Computed values

DFT-r2SCAN run on trigonal HgSnS2 [No. 164] finished: minimum optical phonon frequency ω_min at the Γ point (imaginary modes negative) = 16.07 cm-1
DFT-PBEsol run on Hf2ZrNbN4 [Pmmm] finished: density of states within about 0.2 eV of the Fermi energy = 0.327 states/eV per atom